optB88-vdW//r2SCAN+rVV10 gives the reaction [C2H3O2]* + Hf(MeCp)2Me(OMe) → Me* + [C2H3O2]Hf(MeCp)2(OMe)* (Hf(MeCp)2Me(OMe) = methoxo(methyl)bis(methylcyclopentadienyl)hafnium) at a full inhibitor layer of acetic acid (bound by AcOH → C2H3O2* + ½ H2; 7.6 per nm²), less one molecule per cell, on clean ruthenium (0001) surface (1.57 nm² cell) (remark: not checked against measurements) a final-state energy with products adsorbed, relative to reactants at infinite separation of -1.08 eV.
r2SCAN+rVV10 gives the reaction N-[C3H7Cl2Si]* + MoCl5 → N-MoCl4* + [C3H7Cl2Si]Cl at a full inhibitor layer of trichloro(propyl)silane (bound by Si(nPr)Cl3 + H* → SiC3H7Cl2* + HCl; 2.6 per nm²), less one molecule per cell, on amorphous Si$_{3}$N$_{4}$ surface with 4.3 NH$_{2}$ nm⁻² and 4.3 NH nm⁻² (1.16 nm² cell) (remark: not checked against measurements; its edge-sharing tetrahedra may be unusually reactive; one patch of a glass that a learned potential made; the slab has a lower form) a final-state energy with products adsorbed, relative to reactants at infinite separation of -2.11 eV.
RPBE//rev-vdW-DF2 gives the bond scission of adsorbed Rh(CH$_{2}$CHCH$_{2}$)$_{2}$ that gives Rh(CH$_{2}$CHCH$_{2}$)(CH$_{2}$CHCH)* and H* on rhodium (111) (remark: this method puts whole depositions too far uphill) a reaction energy E$_{rxn}$, non-interacting separate adsorbates of -0.34 eV.
HSE06-D3(BJ)//r2SCAN+rVV10 gives the reaction Cl* + B2H6 → H* + B2H5Cl on chlorine-passivated Si$_{0.5}$Ge$_{0.5}$(100)-(2×1) surface with a single Cl on every dimer atom (1.22 nm² cell) (remark: not checked against measurements; one random arrangement of the alloy) a final-state energy with products adsorbed, relative to reactants at infinite separation of 0.18 eV, a ΔE$_{r}$ for non-interacting reactants going to non-interacting products of 0.30 eV and a desorption energy E$_{des}$ of the gas-phase product of 0.13 eV.
rev-vdW-DF2//r2SCAN+rVV10 gives the reaction O-H* + RuCpEt(CO)2 → O-RuEt(CO)2* + CpH (RuCpEt(CO)2 = dicarbonyl(cyclopentadienyl)(ethyl)ruthenium) at a full inhibitor layer of (dimethylamino)trimethylsilane (bound by SiMe3(NMe2) + H* → SiC3H9* + C2H7N; 2.8 per nm²) on amorphous SiO$_{2}$ film surface with an areal OH density of 4.1/nm² (1.45 nm² cell) (remark: not checked against measurements; one patch of a glass that a learned potential made; the slab has a lower form) a final-state energy with products adsorbed, relative to reactants at infinite separation of 2.42 eV.
optB88-vdW//rev-vdW-DF2 predicts that the reaction MoCp2Cl* → MoCpCl* + (Cp)* on Mo(110) (remark: this method puts whole depositions too far uphill) has a reaction energy E$_{rxn}$, non-interacting separate adsorbates of -0.48 eV.
optB88-vdW//rev-vdW-DF2 predicts that cyclo[C(CH$_{2}$CH$_{3}$)CH$_{2}$CH$_{2}$CH$_{2}$CH]* → cyclo[C(CH$_{2}$CH$_{3}$)CH$_{2}$CH$_{2}$CHCH]* + H* on Co(0001) (remark: not checked against measurements) has a reaction energy E$_{rxn}$, non-interacting separate adsorbates of -0.11 eV.
rev-vdW-DF2 gives the reaction Ir(CH2CHCH2)* + O* → Ir* + CH2CH(CH2)O* on Ir(211) (remark: this method puts whole depositions too far uphill) a reaction energy E$_{rxn}$, non-interacting separate adsorbates of 1.26 eV.
rev-vdW-DF2 gives the elementary step AlH(CH$_{3}$)Cl* → AlHCl* + CH$_{3}$* on RhAl(110) with mixed Al/Rh termination (remark: this method puts whole depositions too far uphill; a bond is so stretched that an adsorbate may be little more than its pieces) a reaction energy E$_{rxn}$, non-interacting separate adsorbates of 0.21 eV.
optB88-vdW//r2SCAN+rVV10 predicts that the reaction O-H* + Ru(PhEt)(Et-chd) → O-Ru(PhEt)(Et-chd·H)* (Ru(PhEt)(Et-chd) = (1-ethyl-1,4-cyclohexadiene)(ethylbenzene)ruthenium) on amorphous Ta2O5 with 4.7 OH per nm² (1.27 nm² cell) (remark: not checked against measurements; a structure isn't fully relaxed; one patch of a glass that a learned potential made; the path runs on past a lower product; the slab has a lower form) has a final-state energy with products adsorbed, relative to reactants at infinite separation of -1.24 eV.
rev-vdW-DF2 predicts that the dissociation of adsorbed SiHN(CH$_{3}$)$_{2}$ into adsorbed N(CH$_{3}$)$_{2}$ and SiH on Si-terminated C49 TiSi$_{2}$(021) (lattice parameters a < c < b) (remark: not checked against measurements) has a reaction energy E$_{rxn}$, non-interacting separate adsorbates of -0.45 eV.
r2SCAN+rVV10//rev-vdW-DF2 gives the elementary step WO$_{2}$I$_{2}$* + * → WOI$_{2}$* + O* on tetragonal WSi$_{2}$(112) with Si termination (remark: this method puts whole depositions too far uphill; the surface itself rearranges) a reaction energy E$_{rxn}$, non-interacting separate adsorbates of -0.47 eV.
r2SCAN+rVV10//rev-vdW-DF2 predicts that the splitting of surface-bound SiCl$_{2}$N(CH$_{3}$)$_{2}$ into surface-bound N(CH$_{3}$)$_{2}$ and SiCl$_{2}$ on the Si-terminated (210) face of TiSi (b shortest, a longest) (remark: not checked against measurements) has a reaction energy E$_{rxn}$, non-interacting separate adsorbates of 0.51 eV.
RPBE//r2SCAN+rVV10 gives the etch step *CuF + *F → CuF2(g) (the Cu is an adatom, and takes F from the terrace) on Cu(100) with 8.9×10¹⁴ F/cm² on its terrace (1.01 nm² cell) (remark: not checked against measurements) an energy of reaction to the adsorbed products, desorption energy not included of -0.80 eV.
rev-vdW-DF2 gives the elementary step Al(C$_{2}$H$_{5}$)$_{3}$I* → Al(C$_{2}$H$_{5}$)$_{2}$I* + C$_{2}$H$_{5}$* on Al$_{3}$Sc(111) with mixed Al/Sc termination (remark: this method puts whole depositions too far uphill; an adsorbate has partly split) a reaction energy E$_{rxn}$, non-interacting separate adsorbates of -0.72 eV.
r2SCAN+rVV10 gives the reaction H* + H* → H2(g) (recombinative desorption) at neighbouring atoms of two dimers in one row (Ge-H and Ge-H) on hydrogen-terminated Ge(001)-2×1 surface, in-plane strain −3.0% (positive = tensile) (2.41 nm² cell) (remark: not checked against measurements) an E$_{rxn}$ to fully separated products of 1.65 eV, an E$_{rxn}$, adsorbed final state, no desorption of 1.64 eV and a desorption energy E$_{des}$ (gaseous product) of 0.01 eV.
PBE0-D3(BJ) on r2SCAN+rVV10 geometries gives the reaction Al-O + CH3OH → Al-OCH3 + H-O of one molecule with one Al-O bond in amorphous Al2O3 (at one 1.91 Å bond picked as typical, with the attacked Al bonded to 5 O, and the leaving O to 4 Al at angles of 91°, 92° and 156° to the bond) (remark: the same calculation in r2SCAN+rVV10 missed its lab check on reaction energies; a learned potential made the glass; other bonds change too; the search is unsure in glasses with a metal; the attacked bond doesn't fully break; includes a lasting rearrangement of the glass) a Δ$_{r}$E relative to the infinitely separated molecule and glass, negative if exoergic of 3.25 eV.